First-principles data

Compound  Symmetry  System  Method  Remark  Workfunction [eV]
YPdBC  -  (100)-oriented film, roughly 9 angstroms thick, using the ordered phase's crystallographic axes, outermost palladium atoms replaced by rhodium  HSE06  -  3.79
orthorhombic CrIr2  Cmcm  (001) surface plane, 10.6 Å thick  r2SCAN  -  5.22
orthorhombic V5Sn  Cmmm  (100) surface plane, 6.5 Å thick  HSE06  -  4.89
cubic CaCuBi  F-43m  (110) surface plane, 11.6 Å thick  optB88-vdW  doubtful  3.52
cubic MgYScAl  F-43m  (110) surface plane, 7.5 Å thick  r2SCAN  -  3.93
Y3GaSe2  Immm  (010) surface, 14.4 Å film  r2SCAN+rVV10  -  3.43
tetragonal CaFeNiSi2  I-4m2  (100) surface plane, 7.7 Å thick  r2SCAN  -  4.04
tetragonal HfNi4P2  P4_2/mnm  (001) surface plane, 8.8 Å thick  r2SCAN+rVV10  -  4.63
trigonal ScHf2N3  P-3m1  (10-10) surface plane, 11.0 Å thick  HSE06  -  4.23
YCo2In  Pmma  (001) surface, 21.2 Å film  HSE06  doubtful  4.20
PtAg5  -  (10-10) film, about 13 Å thick ({11-20} on the underlying hexagonal axes), with Cu for the outermost Ag  PBEsol  -  4.66
tetragonal Y3Rh2In  P4/mmm  (110) surface plane, 4.8 Å thick  vdW-DF2  -  3.63
NbGa  I41/amd  (001) surface, 14.8 Å film  PBEsol  -  4.07
hexagonal SrMgAl4  P6/mmm  (10-10) surface plane, 4.0 Å thick  HLE17  -  4.95
tetragonal Ru2IrSi3  P4/mmm  (110) surface plane, 6.3 Å thick  r2SCAN  -  4.90
CaIr2GaSi  -  (100)-oriented film, roughly 8 angstroms thick, using the ordered phase's crystallographic axes, outermost calcium atoms replaced by europium  r2SCAN  -  4.02
orthorhombic HfGe2  Cmcm  (110) surface plane, 14.7 Å thick  rVV10  -  3.69
tetragonal CaYRh2  P4/mmm  (110) surface plane, 4.8 Å thick  PBEsol  -  3.18
rhombohedral Cu7Al  R-3m  (11-20) surface plane, 3.9 Å thick  HSE06  -  4.40
CaPtCuGa2  P4/nmm  (100) surface, 8.5 Å film  SG4  -  3.86
tetragonal Fe3Co3Ni  I4mm  (110) surface plane, 5.2 Å thick  r2SCAN+rVV10  -  4.50
NbNiAs  -  (100)-oriented film, ~9 Å thick  HSE06  -  5.00
orthorhombic Zr6Ru5Pd  Immm  (001) surface plane, 6.9 Å thick  vdW-DF3-opt2  -  4.45
hexagonal Y3NiIn2Ga3  P-62m  (10-10) surface plane, 6.1 Å thick  PBEsol  -  3.55